DFT (PBEsol) predicts that BeLiSb (P4/nmm) has an enthalpy of formation of -0.22 eV per atom.